First-principles data

According to DFT (r2SCAN), Ca2BeWO6 (space group Fm-3m) has a density of 5.85 g/cc and an atomisation energy per atom of 6.09 eV/atom.
At the DFT (r2SCAN) level, ZrZn5 (space group F-43m) shows a density of 7.39 g/cc, a decomposition energy (negative if stable) of 221 meV/atom, an atomisation energy per atom of 2.21 eV/atom and a DOS(EF) of 0.49 per eV per atom.
According to r2SCAN+rVV10, monoclinic PrC12Br2 (space group C2/m, #12) has a density of 3.47 g/cc, a decomposition energy (negative if stable) of 50 meV/atom and a DOS(EF) of 0.15 per eV per atom.
According to DFT (LDA), InTaO4 (space group Cmmm) has a density of 8.28 g/cc and a decomposition energy (negative if stable) of 50 meV/atom.
According to DFT (r2SCAN), RbAgZrTeS2 (space group P21/m) has a density of 4.89 g/cc, a decomposition energy (negative if stable) of 16 meV/atom, an atomisation energy per atom of 4.20 eV/atom and a DOS(EF) of 0.10 per eV per atom.
At the r2SCAN+U level, tetragonal GeVO4 (space group I41md, #109) shows a density of 5.43 g/cc and a decomposition energy (negative if stable) of -1 meV/atom.
In the lab, TiNi (phase not stated) shows a density of 6450 kg/m³. At the DFT (r2SCAN) level, base-centered orthorhombic (BCO) TiNi shows a density of 6.54 g/cc, a decomposition energy (negative if stable) of -32 meV/atom, an atomisation energy per atom of 5.07 eV/atom and a DOS(EF) of 0.38 per eV per atom.
According to DFT (r2SCAN), hexagonal EuCo5 (space group P6/mmm, #191) has a density of 8.68 g/cc, an atomisation energy per atom of 4.26 eV/atom and a DOS(EF) of 0.877 per eV per atom.
According to vdW-DF3-opt2, K2NiF4-type Ba2ZrS4 has a density of 4.27 g/cc and a decomposition energy (negative if stable) of 1 meV/atom.
According to r2SCAN+rVV10, ScTe2 (space group P-3m1) has a density of 5.50 g/cc, an atomisation energy per atom of 4.12 eV/atom and a DOS(EF) of 0.599 per eV per atom.
At the DFT (r2SCAN) level, monoclinic RhPtGe2 (space group P21/m, #11) shows a density of 11.69 g/cc, a decomposition energy (negative if stable) of -20 meV/atom, an atomisation energy per atom of 5.29 eV/atom and a DOS(EF) of 0.14 per eV per atom.
According to r2SCAN+D4, trigonal W12Po2Se11S11 (space group P3, #143) has a density of 8.72 g/cc and a decomposition energy (negative if stable) of 44 meV/atom.
At the DFT (r2SCAN) level, rhombohedral Sn2Te3 (space group R-3m, #166) shows a density of 6.28 g/cc, a decomposition energy (negative if stable) of 2 meV/atom, an atomisation energy per atom of 2.88 eV/atom and a DOS(EF) of 0.53 per eV per atom.
At the DFT (r2SCAN) level, CsPt3In4 (space group P4/mmm) shows a density of 9.23 g/cc, a decomposition energy (negative if stable) of 120 meV/atom, an atomisation energy per atom of 3.84 eV/atom and a DOS(EF) of 0.44 per eV per atom.
At the DFT (r2SCAN) level, Bi2Ge3O9 (space group P63/m) shows a density of 6.16 g/cc, a decomposition energy (negative if stable) of 21 meV/atom and an atomisation energy per atom of 4.63 eV/atom.
According to DFT (r2SCAN), Fe5Al8 (space group I4/m) has a density of 4.77 g/cc, a decomposition energy (negative if stable) of 72 meV/atom, an atomisation energy per atom of 4.18 eV/atom and a DOS(EF) of 0.35 per eV per atom.
At the DFT (r2SCAN) level, tetragonal TaNi12In2Te2 (space group I4mm, #107) shows a density of 9.74 g/cc, a decomposition energy (negative if stable) of 22 meV/atom, an atomisation energy per atom of 4.47 eV/atom and a DOS(EF) of 0.34 per eV per atom.
At the DFT (r2SCAN) level, Zr24O7N20 (space group P-31m) shows a density of 6.93 g/cc, an atomisation energy per atom of 7.17 eV/atom and a DOS(EF) of 0.307 per eV per atom.
At the DFT (r2SCAN) level, delafossite-type CuTaN2 shows a density of 9.15 g/cc and an atomisation energy per atom of 6.06 eV/atom.
According to DFT (r2SCAN), tetragonal Sc2GeN2 (space group P4/nmm, #129) has a density of 4.60 g/cc, a decomposition energy (negative if stable) of 197 meV/atom, an atomisation energy per atom of 5.85 eV/atom and a DOS(EF) of 0.14 per eV per atom.
At the DFT (r2SCAN) level, rhombohedral Pt2GaSi3 (space group R3m, #160) shows a density of 9.29 g/cc, a decomposition energy (negative if stable) of 1 meV/atom, an atomisation energy per atom of 5.22 eV/atom and a DOS(EF) of 0.17 per eV per atom.
According to optB88-vdW, monoclinic Hf3TiGe7TcF32 (space group Cm, #8) has a density of 4.44 g/cc and a decomposition energy (negative if stable) of 83 meV/atom.
At the DFT (r2SCAN) level, tetragonal CdGa2GeN4 (space group I-42m, #121) shows a density of 6.46 g/cc and a decomposition energy (negative if stable) of 48 meV/atom.
At the r2SCAN+rVV10 level, tetragonal ThTeF2 (space group P4/nmm, #129) shows a density of 7.72 g/cc, a decomposition energy (negative if stable) of 60 meV/atom and an atomisation energy per atom of 5.93 eV/atom.